DFT results

VN (space group P63/mmc) by r²SCAN => maximum local magnetic moment 0.90 μ_B, magnetization 0.00 T, magnitude of the spin polarisation P at the Fermi energy 0.0 %, lowest energy among non-FM spin configurations, referenced to FM -44 meV per magnetic atom
GaAuLa (space group I4$_1$md, No. 109) by r²SCAN => magnetization M 0.00 μB per atom
AlKSeS (space group Cc, No. 9) by PBE => ρ 2.64 g/cm³, energy above the lowest-energy combination of other phases 14 meV per atom, cohesive energy 3.69 eV atom⁻¹
BiBr$_3$ (space group P6$_3$/mmc, No. 194) by r2SCAN+D4 => ρ 4.70 g/cm³, energy above the lowest-energy combination of other phases 96 meV per atom; vs expt.: BiBr3 (P21/c): density 5.7 g/cm³ (298 K)
Cr$_9$PdRb$_2$S$_{16}$ (space group P1, No. 1) by r²SCAN => maximum local magnetic moment 2.74 μ_B, magnetization 0.00 T, lowest energy among non-FM spin configurations, referenced to FM -4 meV per magnetic atom
Ru$_2$Sm (space group Fd$\bar{3}$m, No. 227) by PBE => shear elastic modulus 20.4 GPa, elastic modulus (E) 59 GPa
TiFeCoSb (space group F-43m) by r²SCAN => formation energy from the elements -0.25 eV atom⁻¹
αII-VO$_5$P by r2SCAN+rVV10 => incompressibility 50 GPa
CuIrCeGe$_2$ (space group P4/nmm, No. 129) by PBE => formation energy from the elements -0.63 eV atom⁻¹
FeNi$_2$LiO$_4$ (space group P2/m, No. 10) by HSE06 => formation energy from the elements -1.67 eV atom⁻¹
Au$_4$K$_5$Cl (space group R$\bar{3}$m, No. 166) by r²SCAN => magnetization M 0.00 μB per atom
NbCuK$_2$S$_4$ (space group Fddd, No. 70) by r2SCAN+rVV10 => decomposition energy for release of solid S 0.99 eV per S atom, first-stage gravimetric sulfur release capacity 7.1 %